First-principles data

DFT-PBEsol predicts that tetragonal Ca₆SnSiO₂ (space group I4/mmm, tetragonal) (remark: doubtful: the cell and its end members may not have kept one structure) has an enthalpy of mixing ΔH_mix from the Pnma end members Ca₃SiO and Ca₃SnO of 6.270 meV atom⁻¹.

DFT-HSE06 gives Ca12Sn3SiO4 (space group P4/mmm) (remark: doubtful: it includes the strain energy of another functional's geometry) an enthalpy of mixing ΔH_mix from the Pnma end members Ca₃SiO and Ca₃SnO of 5.588 meV atom⁻¹.